Simulation summary

UCu2As2 (P-3m1, trigonal), point defect P(As), 1 of 18 replaced
functional: OFR2
density of states within about 0.4 eV of the Fermi level: 0.604 states/eV per atom
spin polarisation near the Fermi level: 85.06 %
net spin moment of the cell: 18.01 μB
largest spin moment on one atom: 2.015 μB

TiCu3Al2 (P63/mmc, hexagonal), point defect In(Al), 1 of 12 replaced
functional: vdW-DF3-opt1
density of states within about 0.4 eV of the Fermi level: 0.475 states/eV per atom

V2NbTa2C5 (R-3m, rhombohedral), point defect Ge(C) (next to 3 Nb and 3 V), 1 of 20 replaced
functional: HSEsol
remark: doubtful: the cells may differ in a second way, such as a distortion that only some of them made, so their differences needn't come from the stated change
density of states within about 0.4 eV of the Fermi level: 0.241 states/eV per atom

Co2ZrSi2 (I4/mmm, tetragonal), point defect Pb(Si), 1 of 10 replaced
functional: GGA-PBEsol
density of states within about 0.4 eV of the Fermi level: 0.633 states/eV per atom

BaInAuGe2 (I4mm, tetragonal), point defect Bi(Ge), 1 of 10 replaced
functional: HSE12s
density of states within about 0.4 eV of the Fermi level: 0.310 states/eV per atom

ZrNi3Zn2 (P-3m1, trigonal)
functional: r2SCAN+rVV10
density of states within about 0.4 eV of the Fermi level: 0.615 states/eV per atom

V4NiRh3 (Amm2, orthorhombic)
functional: GGA-PBEsol
density of states within about 0.4 eV of the Fermi level: 1.043 states/eV per atom
energy of mixing from VRh and VNi in the Cmmm structure: 16.08 meV/atom

Pd2AuIn (P4/mmm, tetragonal), point defect Cd(Au), 1 of 8 replaced
functional: r²SCAN
density of states within about 0.4 eV of the Fermi level: 0.228 states/eV per atom

NpAl2 (Fd-3m, cubic), point defect Va(Np)⁰, supercell of 24 atoms
functional: HISS
remark: doubtful: the cells may be in different spin or electronic states, so their differences needn't come from the stated change
density of states within about 0.4 eV of the Fermi level: 0.421 states/eV per atom
spin polarisation near the Fermi level: 14.62 %
net spin moment of the cell: 29.1 μB
largest spin moment on one atom: 3.910 μB

FeAl6Ge2 (P31m, trigonal), point defect Si(Ge), 1 of 12 replaced
functional: r2SCAN+SOC
remark: doubtful: the cells may differ in a second way, such as a distortion that only some of them made, so their differences needn't come from the stated change
density of states within about 0.4 eV of the Fermi level: 0.259 states/eV per atom

Sr3NbAl2O9 (P-3m1, trigonal)
functional: HISS
density of states within about 0.4 eV of the Fermi level: 0.288 states/eV per atom

Ca3ZnAl3Sn2 (P31m), neutral Al vacancy, 27-atom cell
functional: r²SCAN
density of states within about 0.4 eV of the Fermi level: 0.276 states/eV per atom

alpha-TiAu, point defect Ag(Au), 1 of 16 replaced
functional: r2SCAN+SOC
density of states within about 0.4 eV of the Fermi level: 0.537 states/eV per atom

Ca8Mg2Rh (C2/m, monoclinic)
functional: LDA
density of states within about 0.4 eV of the Fermi level: 0.921 states/eV per atom

Rh3Ni (Fmmm, orthorhombic)
functional: r2SCAN+rVV10
density of states within about 0.4 eV of the Fermi level: 1.201 states/eV per atom
spin polarisation near the Fermi level: -15.61 %
largest spin moment on one atom: 0.918 μB

TaW2MoAs6 (Cm, monoclinic), point defect Va(W)⁰ (8-fold site), supercell of 30 atoms
functional: MS-B86bl
density of states within about 0.4 eV of the Fermi level: 0.427 states/eV per atom

B20 NiSi (P213), Mg substituting for Ni, 1 in 16
functional: r²SCAN
density of states within about 0.4 eV of the Fermi level: 0.374 states/eV per atom

RhPdBi4 (P4/mmm)
functional: r²SCAN
density of states within about 0.4 eV of the Fermi level: 0.449 states/eV per atom

anti-ThCr2Si2-type La2BiO2, point defect Va(O)⁰, supercell of 25 atoms
functional: r²SCAN
density of states within about 0.4 eV of the Fermi level: 0.281 states/eV per atom

La2Pd3AgP4 (P-4m2, tetragonal), point defect As(P) (site 3 of 3), As doping level: 12.5%
functional: optB86b-vdW
density of states within about 0.4 eV of the Fermi level: 0.331 states/eV per atom

Ta4AlC3 MAX phase, point defect Pb(Al), Pb doping level: 25%
functional: vdW-DF3-opt2
density of states within about 0.4 eV of the Fermi level: 0.325 states/eV per atom

Co6PdPtNi (Cm, monoclinic)
functional: vdW-DF2
density of states within about 0.4 eV of the Fermi level: 1.179 states/eV per atom
spin polarisation near the Fermi level: -52.28 %
largest spin moment on one atom: 1.654 μB

NbPtGe (P21/m, monoclinic), point defect Va(Pt)⁰ (next to 4 Ge), supercell of 36 atoms
functional: HSE
density of states within about 0.4 eV of the Fermi level: 0.405 states/eV per atom

Mg3Y3AuAgCu (P3, trigonal), point defect Ag(Mg)⁰, supercell of 27 atoms
functional: LDA
density of states within about 0.4 eV of the Fermi level: 0.804 states/eV per atom